First-principles data

Task: estimate the PBEsol+DMFT result for Cr substituting for Pt in L10 CoPt [P4/mmm] (12.5% Cr).
Answer: largest lasting moment of a d shell in the paramagnet 2.699 μB and largest instantaneous moment of a d shell 3.249 μB